Computed values

Hg<sub>3</sub>Cd<sub>3</sub>SSe<sub>5</sub> (space group P3m1) by MACE-MPA-0+D3(BJ) (machine-learned potential) => K<sub>0</sub> 46 GPa
TaYO<sub>4</sub> (space group P-4m2) by PBEsol (remark: doubtful) => conduction-band effective mass 0.66 m_e
Sb<sub>2</sub>RuCoO<sub>6</sub> (space group P4mm), at 1 GPa by rev-vdW-DF2 => mean atomic volume 12.4 Å^3/atom
NiPtFe<sub>2</sub> (space group I4/mmm) by MACE-MPA-0 (machine-learned potential) (remark: without LO-TO splitting) => highest optical phonon frequency at Γ 224 1/cm
ZnBe<sub>3</sub>O<sub>4</sub> (space group Amm2), +2.25% axial strain along [010] at fixed cross-section by r2SCAN => theoretical lowest direct bandgap 4.020 eV
W<sub>2</sub>Se<sub>3</sub>Te (space group P3m1), 20% unlike-species pairs, P3m1 ordering by PET-OMat-S+D3(BJ) (machine-learned potential) => mean atomic volume 21.0 Å^3/atom
GaIn<sub>3</sub>P<sub>3</sub>Sb (space group Pm) by PBEsol => cell length a 7.269 Å, lattice parameter b 4.178 Å, lattice constant c 7.306 Å, ρ 4.989 g/cm³, mean nearest-neighbour (NN) spacing 2.501 Å, β (conventional cell) 109.4 deg
CoMn (space group Pm-3m), (111)-plane biaxial strain: +1.5% by SCAN => magnetization M 2.08 μB/atom
VTi<sub>3</sub>O<sub>8</sub> (space group P-4m2) by PBE => theoretical energy band gap 0.00 eV
Cd2BiCl (space group R3m) by MACE-MPA-0 (machine-learned potential) (remark: doubtful: it relaxed to a cell whose proportions differ from the given one's by over 8%) => formation enthalpy -0.29 eV/atom
InS (space group C2/m) by rev-vdW-DF2 => conduction-band effective mass 0.26 m_e; vs observed: InS (orthorhombic, Pnnm): electron mass 0.4 m_e
AlScO<sub>3</sub> (space group R3c) by PBEsol (remark: without LO-TO splitting) => highest optical phonon frequency at Γ 700 1/cm
Bi<sub>2</sub>O<sub>2</sub>Se (space group I4/mmm), +0.75% uniaxial strain parallel to [001] by PBE => energy difference ΔE with respect to the unstrained lattice 0.231 meV atom⁻¹, applied uniaxial stress (σ > 0 for tension) 0.743 GPa
Co2Ge (space group Pnma) by PBEsol => mean density of states in a window of roughly ±0.4 eV centred on E<sub>F</sub> 1.037 states/eV per atom, spin polarization near the Fermi level -21.37 %, largest single-site spin moment (m<sub>max</sub>) 0.595 μ_B
gupeiite (Fe<sub>3</sub>Si), with the lattice vectors of Fe<sub>3</sub>Ga by PBEsol => mean nearest-neighbour (NN) spacing 2.467 Å, mean distance between the silicon site and the 8 closest atoms 2.467 Å
GaB<sub>3</sub>N<sub>3</sub>As (space group Cm) by rev-vdW-DF2 => cell length a 14.11 Å, lattice parameter b 2.851 Å, lattice constant c 5.093 Å, ρ 3.745 g/cm³, mean nearest-neighbour (NN) spacing 1.571 Å, β (conventional cell) 108.5 deg
CdMgAsCl (space group P-6m2) by PBEsol => mean atomic volume 25.0 Å^3/atom
Sn<sub>4</sub>Ge<sub>3</sub>Si<sub>3</sub> (space group Imm2), -0.75% uniaxial strain parallel to [001] by r2SCAN (remark: doubtful) => mean density of states in a window of roughly ±0.2 eV centred on E<sub>F</sub> 0.044 states/eV per atom
Al<sub>2</sub>GaInSe<sub>6</sub> (space group R3) by MACE-MPA-0+D3(BJ) (machine-learned potential) (remark: without LO-TO splitting) => highest optical phonon frequency at Γ 277 1/cm
ZnMgO<sub>2</sub> (space group Pm) by HSE06@PBE => theoretical energy band gap 3.57 eV; vs observed: Mg0.5Zn0.5O (alloy): band gap 4.5 eV (film)
MgSiP<sub>2</sub> (space group Pna2<sub>1</sub>) by LDA => formation enthalpy -0.41 eV/atom
KScZr2O6 (space group I-42m) by PBE => theoretical energy band gap 3.12 eV
normal spinel SnMg<sub>2</sub>O<sub>4</sub> by PBE => G<sub>Hill</sub> 66.91 GPa, VRH Young's modulus 173.1 GPa, stiffness matrix element C11 192.6 GPa, stiffness matrix element C12 113.5 GPa, stiffness matrix element C44 95.14 GPa
SnPtS4 (space group P3m1) by GW (G0W0 from LDA) => theoretical energy band gap 1.25 eV
Bi<sub>4</sub>SeTe<sub>5</sub>, two-dimensional crystal by HSE06@PBE (remark: doubtful: the k-points may have missed a band edge, or a crossing of bands) => theoretical energy band gap 1.28 eV
GaInCu<sub>2</sub>O<sub>4</sub> (space group P-3m1) by PBE (remark: without LO-TO splitting) => highest optical phonon frequency at Γ 698 1/cm
AlI<sub>3</sub>, two-dimensional crystal by PBE (remark: without LO-TO splitting) => highest optical phonon frequency at Γ 327 1/cm
GeSi<sub>7</sub> (space group C2/m), (010)-plane biaxial strain: -0.75% by PBEsol => mean atomic volume 20.2 Å^3/atom
Ga<sub>2</sub>Li<sub>2</sub>Se<sub>3</sub>Te (space group P3m1) by PBE+D3(BJ) => ρ 4.320 g/cm³, mean nearest-neighbour (NN) spacing 2.477 Å, cell length a 4.195 Å, lattice constant c 13.06 Å, mean distance between the lithium site and the 4 closest atoms 2.499 Å
Hg<sub>2</sub>Cd<sub>4</sub>S<sub>3</sub>Se<sub>3</sub> (space group P-3m1) by PBE => theoretical energy band gap 0.00 eV
BiAuLi<sub>2</sub> (space group Fm-3m) by r2SCAN+D3(BJ) => theoretical energy band gap 0.00 eV
AlCu<sub>2</sub>Ag (space group F-43m) by PBE => formation enthalpy -0.09 eV/atom